Calculated properties

hexagonal Y2O3 [P-3m1, trigonal], (0001) biaxial strain, ε = +1% / HSE06@PBE / calculated minimum direct band gap 6.045 eV; vs experiment: unstrained Y2O3 (Ia-3): band gap 5.6 eV (approximate value)
TiCu [P-6m2, hexagonal] / EAM (force field) (remark: doubtful: it relaxed to a cell whose proportions differ from the given one's by over 8%) / incompressibility 97 GPa
In [C2/m, monoclinic] / LAK / density of states within about 0.4 eV of the Fermi energy 0.464 states/eV per atom
Cs2GeSnBr2Cl4 [I4/mmm, tetragonal] / rev-vdW-DF2 / calculated minimum direct band gap 0.678 eV
ZnCo3C [Pm-3m, cubic], spin-unpolarized / rSCAN (remark: doubtful) / density of states within about 0.4 eV of the Fermi energy 0.847 states/eV per atom
Pt2GeSi [Pmma], +1% biaxial strain in the (001) plane / r2SCAN (remark: doubtful) / E(ε) − E(0) 2.505 meV/atom
Na2ZnPbO4 [C2221, orthorhombic] / PBEsol / heat of formation -1.31 eV/atom
Pb4As [I4/mmm] / SevenNet-0 (machine-learned potential) / cell volume per atom 29.9 Å^3/atom
GaAl3O6 [R-3, rhombohedral], (0001) biaxial strain, ε = +2% / PBEsol (remark: without LO-TO splitting) / ω_max(Γ) 675 cm⁻¹
PbVO3 [P4mm], no spin / WC (remark: doubtful: it includes the strain energy of another functional's geometry) / ΔE with respect to the FM-initialized state -188.7 meV per V atom
Sn3SiO8 [P2], on the lattice of Sn3GeO8 / PBEsol (remark: without LO-TO splitting) / ω_max(Γ) 713 cm⁻¹
LaYAl2O6 [P-3m1, trigonal] / HSE06@PBE / calculated band gap Eg 5.04 eV
Sn2GeSi [P3m1, trigonal] / SevenNet-0 (machine-learned potential) / minimum optical phonon frequency ω_min at the Γ point (imaginary modes negative) 46.87 cm⁻¹
InGaAlSb3 [P3m1], +0.75% uniaxial strain along [1-100] / r2SCAN / E(ε) − E(0) 0.414 meV/atom / uniaxial stress σ (positive in tension) 0.567 GPa
HfS2 [Fm-3m, cubic] / PET-OMat-S (machine-learned potential) / relative total energy (P42/nmc phase taken as zero) 83.85 meV/atom
Pb3Mn2O6 [R-3c, rhombohedral] / r2SCAN / maximum spin magnetic moment on a single atom 4.420 μ_B